{"formula": "Y2Sn3", "sg": "Cmcm", "xc": "DFT-HSE06", "formation enthalpy [eV per atom]": -0.6}
{"formula": "MgHF", "sg": "I4₁md", "xc": "DFT-PBEsol", "formation enthalpy [eV per atom]": -1.9}
{"formula": "C₆N₄", "sg": "P2₁/c", "xc": "r2SCAN+D3(BJ)", "formation enthalpy [eV per atom]": 0.6}
{"formula": "SrP", "sg": "C2/m", "xc": "DFT (LDA)", "remark": "doubtful: it includes the strain energy of another functional's geometry", "formation enthalpy [eV per atom]": -0.9}